Simulation summary

According to hybrid DFT (HSE06), Mn on Ga's site next to a vacancy of N in wurtzite GaN in P63mc (net spin 3 μB at charge +2 and 4 μB at charge +1) (remark: such energies were too low in their lab check) has a vertical emission energy for recombination of a conduction band electron with the defect in charge state +2 of 1.82 eV and a vertical valence-band-to-defect transition energy, initial charge +2 of 1.39 eV. At the DD-r2SCAN level, the complex formed by N at the O position and Mg at the Zn position in indium gallium zinc oxide (InGaZnO₄) in P2/m (with its cations ordered, on the O site with 2 Ga + 2 Zn neighbours at a mean 1.99 Å, net spin 2 μB at charge +3 and 1 μB at charge +2, in a metastable form at charge +3) (remark: one charge is never the lowest (negative U); the pair isn't bound at some charges; such values missed their lab check) shows a vertical emission energy for recombination of a conduction band electron with the defect in charge state +3 of 1.04 eV and a vertical valence-band-to-defect transition energy, initial charge +3 of 3.04 eV. At the HISS level, the complex formed by a missing O atom and Li at the Ga position in β-gallium sesquioxide (on the Ga site with 4 O neighbours at a mean 1.84 Å and the O site with 3 Ga neighbours at a mean 1.91 Å, net spin 1 μB at charge +1 and 0 μB at charge 0) (remark: such values missed their lab check) shows a vertical emission energy for recombination of a conduction band electron with the defect in charge state +1 of 2.29 eV and an E_abs for electron photoemission to the conduction band from q = 0 (vertical) of 5.18 eV. According to hybrid DFT (HSE06), Au at the In position in bixbyite diindium trioxide in Ia3̄ (on the In site with 6 O neighbours at a mean 2.18 Å, net spin 1 μB at charge +1 and 0 μB at charge 0, in a metastable form at charge 0) (remark: one charge is never the lowest (negative U); the host also self-traps holes; such energies were too low in their lab check) has a vertical emission energy for radiative capture of a hole by the defect in charge state 0 of 0.52 eV. According to HISS, Ge on Si's site next to Si on C's site in 4H-SiC in P63mc (on the hexagonal site of Si and the quasi-cubic site of C, net spin 1 μB at charge +1 and 0 μB at charge 0) (remark: the same atoms are lower as another defect; such values missed their lab check) has a vertical emission energy for recombination of a conduction band electron with the defect in charge state +1 of 2.80 eV, an E_abs for electron photoemission to the conduction band from q = 0 (vertical) of 3.60 eV, a vertical emission energy for radiative capture of a hole by the defect in charge state 0 of 0.08 eV and a vertical valence-band-to-defect transition energy, initial charge +1 of 0.88 eV. At the hybrid DFT (HSE06) level, Mg at the Hf position in hafnium(IV) oxide (HfO₂) in Pca2₁ (net spin 1 μB at charge -1 and 0 μB at charge -2) (remark: one charge is never the lowest (negative U); such energies were too low in their lab check) shows a vertical emission energy for recombination of a conduction band electron with the defect in charge state -1 of 3.54 eV and a vertical valence-band-to-defect transition energy, initial charge -1 of 2.55 eV. At the DFT (r2SCAN) level, the complex formed by a H interstitial defect and Ta at the Hf position in ordered Hf₀.₅Zr₀.₅O₂ in Pc (net spin 1 μB at charge -1 and 0 μB at charge -2, in a metastable form at charge -1) (remark: the host also self-traps holes; such energies were too low in their lab check) shows a vertical emission energy for radiative capture of a hole by the defect in charge state -2 of 2.82 eV. At the hybrid DFT (HSE06) level, a C interstitial defect in diamond cubic elemental silicon in Fd3̄m (net spin 1 μB at charge +1 and 0 μB at charge 0) (remark: such energies were too low in their lab check) shows a vertical emission energy for recombination of a conduction band electron with the defect in charge state +1 of 0.71 eV, an E_abs for electron photoemission to the conduction band from q = 0 (vertical) of 0.92 eV, a vertical emission energy for radiative capture of a hole by the defect in charge state 0 of 0.22 eV and a vertical valence-band-to-defect transition energy, initial charge +1 of 0.43 eV. At the DD-r2SCAN level, As on O's site in monoclinic ZrO2 in P21/c (on the O site with 3 Zr neighbours at a mean 2.09 Å, net spin 1 μB at charge +6 and 0 μB at charge +5, in a metastable form at charge +5) (remark: it has rearranged away from the named sites; one charge is never the lowest (negative U); an unsure charge correction; the host also self-traps holes; such values missed their lab check) shows a vertical emission energy for radiative capture of a hole by the defect in charge state +5 of 0.11 eV and a vertical valence-band-to-defect transition energy, initial charge +6 of 3.09 eV. At the hybrid DFT (HSE06) level, Au at the Ti position in rutile (titanium(IV) oxide) (net spin 0 μB at charge -1 and 1 μB at charge -2) (remark: depends on the cell's size; the host also self-traps holes; a lower state was found; such energies were too low in their lab check) shows a vertical emission energy for radiative capture of a hole by the defect in charge state -2 of 1.21 eV and a vertical valence-band-to-defect transition energy, initial charge -1 of 3.31 eV. At the DD-r2SCAN level, Cu at the La position in hexagonal lanthanum sesquioxide (net spin 0 μB at charge 0 and 1 μB at charge -1) (remark: it has rearranged away from the named sites; the host also self-traps holes; such values missed their lab check) shows a vertical emission energy for radiative capture of a hole by the defect in charge state -1 of 0.57 eV and a vertical valence-band-to-defect transition energy, initial charge 0 of 3.16 eV. At the DD-r2SCAN level, the complex formed by a Si-on-N antisite and B at the Si position in β-trisilicon tetranitride (on the N site with 3 Si neighbours at a mean 1.73 Å, net spin 1 μB at charge +1 and 0 μB at charge 0) (remark: the same atoms are lower as another defect; such values missed their lab check) shows a vertical emission energy for recombination of a conduction band electron with the defect in charge state +1 of 3.52 eV, an E_abs for electron photoemission to the conduction band from q = 0 (vertical) of 5.71 eV, a vertical emission energy for radiative capture of a hole by the defect in charge state 0 of 1.24 eV and a vertical valence-band-to-defect transition energy, initial charge +1 of 3.43 eV. At the hybrid DFT (HSE06) level, Ni at the Al position in sapphire (aluminum(III) oxide) (net spin 1 μB at charge 0 and 2 μB at charge -1) (remark: such energies were too low in their lab check) shows a vertical emission energy for recombination of a conduction band electron with the defect in charge state 0 of 4.56 eV, an E_abs for electron photoemission to the conduction band from q = -1 (vertical) of 7.17 eV, a vertical emission energy for radiative capture of a hole by the defect in charge state -1 of 0.95 eV and a vertical valence-band-to-defect transition energy, initial charge 0 of 3.56 eV. According to HISS, a substitutional Zn dopant in diamond (carbon) (net spin 3 μB at charge +1 and 2 μB at charge 0) (remark: the spin is unsure; such values missed their lab check) has a vertical emission energy for recombination of a conduction band electron with the defect in charge state +1 of 4.59 eV, an E_abs for electron photoemission to the conduction band from q = 0 (vertical) of 5.00 eV, a vertical emission energy for radiative capture of a hole by the defect in charge state 0 of 1.02 eV and a vertical valence-band-to-defect transition energy, initial charge +1 of 1.43 eV. According to DD-r2SCAN, P on S's site in zinc-blende ZnS in F-43m (net spin 1 μB at charge +2 and 0 μB at charge +1) (remark: one charge is never the lowest (negative U); such values missed their lab check) has a vertical emission energy for recombination of a conduction band electron with the defect in charge state +2 of 2.88 eV and a vertical valence-band-to-defect transition energy, initial charge +2 of 1.06 eV. According to DFT (r2SCAN), Ta on In's site in zinc-blende InP in F-43m (net spin 0 μB at charge +2 and 1 μB at charge +1) (remark: such energies were too low in their lab check) has a vertical emission energy for recombination of a conduction band electron with the defect in charge state +2 of 0.50 eV, an E_abs for electron photoemission to the conduction band from q = +1 (vertical) of 0.76 eV, a vertical emission energy for radiative capture of a hole by the defect in charge state +1 of 0.27 eV and a vertical valence-band-to-defect transition energy, initial charge +2 of 0.53 eV.